First-principles data

Calculations on the reaction Ru(EtCp)(dmpd)* → Ru(cyclo[C(CH2CH2)CHCHCHCH])(dmpd)* + H* on Ru(10-11) (dmpd: 2,4-dimethylpentadienyl) with harmonic transition-state theory on optB88-vdW//rev-vdW-DF2 (remark: the same calculation in rev-vdW-DF2 missed its lab check on barriers) yield a log10 of the forward rate constant in s⁻¹ (200 °C) of 3.3, a log10 of the forward rate constant in s⁻¹ (300 °C) of 4.8, a log10 of the forward rate constant in s⁻¹ (400 °C) of 5.9, a log10 of the backward rate constant in s⁻¹ (300 °C, per site at unit coverages) of -23.7 and a log10 of the reaction probability per collision from the gas (300 °C) of 0.0. With harmonic transition-state theory on RPBE//rev-vdW-DF2, we obtain for the reaction MoCp(CO)2(NO)* → MoCp(CO)(NO)* + CO* on Mo(321) (remark: the barrier may be too low, as DFT didn't follow the whole path; it probably has a faster way to split) a log10 of the forward rate constant in s⁻¹ (200 °C) of 8.2, a log10 of the forward rate constant in s⁻¹ (300 °C) of 9.1, a log10 of the forward rate constant in s⁻¹ (400 °C) of 9.7, a log10 of the backward rate constant in s⁻¹ (300 °C, per site at unit coverages) of 5.2 and a log10 of the reaction probability per collision from the gas (300 °C) of 0.0. With harmonic transition-state theory on RPBE//rev-vdW-DF2, we obtain for Rh(211): BH2OC(CH3)(CHC(CH3)(O))* -> BHOC(CH3)(CHC(CH3)(O))* + H* a log10 of the forward rate constant in s⁻¹ (200 °C) of 10.7, a log10 of the forward rate constant in s⁻¹ (300 °C) of 11.1, a log10 of the forward rate constant in s⁻¹ (400 °C) of 11.4 and a log10 of the reaction probability per collision from the gas (300 °C) of -2.7. With harmonic transition-state theory on RPBE//rev-vdW-DF2, we obtain for the O-transfer step from adsorbed CO2 to the Ir(111) surface, CO2* → CO* + O* (remark: the reactant is unbound in this method, so this means little) a log10 of the forward rate constant in s⁻¹ (200 °C) of 0.6, a log10 of the forward rate constant in s⁻¹ (300 °C) of 2.3 and a log10 of the forward rate constant in s⁻¹ (400 °C) of 3.5. With harmonic transition-state theory on optB88-vdW//rev-vdW-DF2, we obtain for Ta(CH3)3Cl_ads → Ta(CH3)3_ads + Cl_ads on aluminum-terminated Al3Ta(110) (remark: the same calculation in rev-vdW-DF2 missed its lab check on barriers) a log10 of the forward rate constant in s⁻¹ (200 °C) of 8.1, a log10 of the forward rate constant in s⁻¹ (300 °C) of 9.0, a log10 of the forward rate constant in s⁻¹ (400 °C) of 9.6 and a log10 of the backward rate constant in s⁻¹ (300 °C, per site at unit coverages) of 10.5. Calculations on CH2CH* ⟶ CH2C* + H* at the Si-terminated (011) facet of PtSi (lattice constants b < a < c) with harmonic transition-state theory on optB88-vdW//rev-vdW-DF2 (remark: the same calculation in rev-vdW-DF2 missed its lab check on barriers) yield a log10 of the forward rate constant in s⁻¹ (200 °C) of -7.2, a log10 of the forward rate constant in s⁻¹ (300 °C) of -3.6 and a log10 of the forward rate constant in s⁻¹ (400 °C) of -1.1.